Calculated properties

DFT (r2SCAN) run on Na₃U₂NpN₆ [C2/m] finished: net magnetization = 0.33 μB per atom
r2SCAN+rVV10 run on U₃Sb₄ [I-43d] finished: net magnetization = 0.34 μB per atom; vs experiment: saturation moment per atom 0.686 μB (Th3P4 type)
DFT (r2SCAN) run on CeRhPO [P4/nmm] finished: net magnetization = 0.00 μB per atom
r2SCAN+U run on Rb₂UBr₆ [P2₁/c] finished: net magnetization = 0.22 μB per atom
r2SCAN+U run on Ba4CaMn2O9 [P321] finished: net magnetization = 0.00 μB per atom
DFT (r2SCAN) run on Ra₂YIrO₆ [Fm-3m] finished: net magnetization = 0.20 μB per atom
DFT (r2SCAN) run on G-phase Hf₆Co₇Al₁₆ finished: net magnetization = 0.22 μB per atom
r2SCAN+rVV10 run on Rb₂Ce₂USe₆ [C2/m] finished: net magnetization = 0.36 μB per atom
DFT (r2SCAN) run on V₂WAl [P4/mmm] finished: net magnetization = 0.00 μB per atom
DFT (r2SCAN) run on KRhF₆ [R-3] finished: net magnetization = 0.00 μB per atom
DFT (r2SCAN) run on La2NiAuN [P4/mmm] finished: net magnetization = 0.16 μB per atom
r2SCAN+U run on ZnCo₃O₇ [R-3] finished: net magnetization = 0.00 μB per atom
DFT (r2SCAN) run on NbCo [Pnma] finished: net magnetization = 0.00 μB per atom
r2SCAN+U run on La₂TiVO₆ [P2₁/c] finished: net magnetization = 0.00 μB per atom
DFT (r2SCAN) run on Ac₂Fe₃CoSi₄ [P-4m2] finished: net magnetization = 0.00 μB per atom
r2SCAN+rVV10 run on In2NpCl8 [C2/m] finished: net magnetization = 0.27 μB per atom
DFT (r2SCAN) run on Li₄GaRuO₆ [C2] finished: net magnetization = 0.00 μB per atom
DFT (r2SCAN) run on LaSc₂Rh [Pnma] finished: net magnetization = 0.00 μB per atom
r2SCAN+U run on 6H-Ba₃Cr₂MoO₉ finished: net magnetization = 0.00 μB per atom
r2SCAN+rVV10 run on Na₂PaSe₃ [C2/m] finished: net magnetization = 0.00 μB per atom
r2SCAN+U run on NiMn₂Ti₃(PO₄)₆ [R3] finished: net magnetization = 0.33 μB per atom
r2SCAN+U run on K₂NpW₃O₁₂ [R-3m] finished: net magnetization = 0.00 μB per atom
r2SCAN+U run on SrAgCrF₆ [P2₁/c] finished: net magnetization = 0.33 μB per atom
r2SCAN+U+rVV10 run on K₂MnSnI₆ [R-3] finished: net magnetization = 0.00 μB per atom
DFT (r2SCAN) run on CeRhTe [F-43m] finished: net magnetization = 0.33 μB per atom
r2SCAN+U run on CsCuFeF₆ [P1] finished: net magnetization = 0.00 μB per atom
DFT (r2SCAN) run on Ti2CrCoRh2Al2 [P-4m2] finished: net magnetization = 0.12 μB per atom
DFT (r2SCAN) run on Eu₃In₂O₇ [Cmc2₁] finished: net magnetization = 1.58 μB per atom
r2SCAN+U+rVV10 run on LiMn5I12 [C2/m] finished: net magnetization = 1.33 μB per atom
DFT (r2SCAN) run on Ti₃Cu₂Au₂ [I4/mmm] finished: net magnetization = 0.00 μB per atom
r2SCAN+U run on LiMnP₃O₉ [P2₁2₁2₁] finished: net magnetization = 0.00 μB per atom
DFT (r2SCAN) run on Ba₂RuO₅ [P4/mmm] finished: net magnetization = 0.00 μB per atom